Crystal; Space group; Theory; Elastic stiffness coefficient c13 [GPa]; Elastic stiffness coefficient c33 [GPa]; Elastic stiffness coefficient c44 [GPa]; Poisson's ratio ν_H in the Hill approximation; Longitudinal acoustic velocity (polycrystalline average) [km/s]; Polycrystalline transverse sound velocity [km/s]
LuTl₂InCl₆; R3; DFT-PBEsol; 15.26; 14.13; 6.49; 0.393; 2.171; 0.910
aluminum monoxycarbide; R3̄m; DFT-PBEsol; 84.74; 406.4; 108.2; 0.229; 10.35; 6.135
Ca₃Mg₂Cu₂P₄; P3̄m1; DFT-r2SCAN; 32.65; 108.8; 47.42; 0.208; 6.566; 3.987
O3-NaScO₂; -; DFT-PBEsol; 40.43; 175.3; 51.37; 0.223; 7.694; 4.595